rev-vdW-DF2 run on SiO₂(101) (α-cristobalite, 4.9 single silanols/nm²), band of the O-H stretch of hydrogen-bonded OH bonded to Si (the lower in wavenumber of 2 such; one mode per cell) at the reacting site after the step O-Ru(EtCp)* + N2H4 → O-Ru(NHNH2)* + EtCpH (earlier: Ru(EtCp)(dmpd) binds at O-H and loses dmpd as Hdmpd; dmpd = 2,4-dimethylpentadienyl), lateral cell size 1.6 nm² (remark: the product may have lower forms) finished: average length of the stretching bonds = 1.035 Å
PBEsol run on amorphous InGaZnO4 with 6.9 OH per nm², band of the Zr-Cl stretch of Cl bonded to Zr (one mode per cell) at the reacting site after the step O-ZrCl3* + H2O → O-ZrCl2(OH)* + HCl (earlier: ZrCl4 binds at O-H and loses Cl as HCl), 1.2 nm² cell (remark: one small patch, and a learned potential made the glass; other bonds also changed, which the equation doesn't show; the product may have lower forms) finished: average length of the stretching bonds = 2.351 Å